Computed values

r2SCAN+rVV10 with HSE06 band edges gives P42/mnm FeF2(110) on P42/mnm SnO2(110), fit 3 a VBO (FeF₂ relative to SnO₂) of 1.78 eV and a CBO (FeF₂ relative to SnO₂) of 2.64 eV. r2SCAN+rVV10 with HSE06 band edges gives orthorhombic GeAsSe(001) grown on tetragonal AgTaF₆(001) a VBO (GeAsSe relative to AgTaF₆) of 1.03 eV and a CBO (GeAsSe relative to AgTaF₆) of -1.90 eV. r2SCAN+rVV10 with HSE06 band edges gives cubic BeSe(110) grown on hexagonal WSe₂(0001) a VBO (BeSe relative to WSe₂) of -1.31 eV and a CBO (BeSe relative to WSe₂) of 0.608 eV. r2SCAN+rVV10 with HSE06 band edges predicts that P-4m2 InGaP2(100) [zincblende (110)] on Pnma CaSnO3(001) has a VBO (InGaP₂ relative to CaSnO₃) of 2.54 eV and a CBO (InGaP₂ relative to CaSnO₃) of 0.108 eV. r2SCAN+rVV10 with HSE06 band edges predicts that hexagonal InN(112̄0) grown on 1:2 ordered perovskite Ba₃MgNb₂O₉(101̄2) has a VBO (InN relative to Ba₃MgNb₂O₉) of 1.71 eV and a CBO (InN relative to Ba₃MgNb₂O₉) of -1.86 eV. r2SCAN+rVV10 with HSE06 band edges predicts that monoclinic V₂Se₉(110) grown on cubic Ar(100) has a VBO (V₂Se₉ relative to Ar) of 5.20 eV and a CBO (V₂Se₉ relative to Ar) of -3.67 eV. r2SCAN+rVV10 with HSE06 band edges gives tetragonal Ba₂OTe(001) grown on cubic AlP(110) a VBO (Ba₂OTe relative to AlP) of 0.802 eV and a CBO (Ba₂OTe relative to AlP) of 0.953 eV. r2SCAN+rVV10 with HSE06 band edges gives F-43m GaP(110) on P4/nmm Bi2OS2(001), fit 2 a VBO (GaP relative to Bi₂OS₂) of 0.308 eV and a CBO (GaP relative to Bi₂OS₂) of 1.58 eV.